At the r²SCAN+rVV10 level, S substituting for Co at the coincidence interface of B20 CoSi(001) with two sheets of graphene (substituting for Co 1.0 Å from the interface plane, one solute atom per 0.77 nm², matched at 4:15 surface cells, rotated by 15°, graphene strained by 0.8% and -3%) (remark: not checked against measurements; an idealized interface, with no sites tried inside the graphene; may not be fully relaxed; the host has moments that may be an artifact; the interface was relaxed in a higher electronic state; the solute relaxes over 1 Å off that site) shows a segregation energy from substitutional solution in the CoSi bulk (negative when the solute is bound) of -4.40 eV.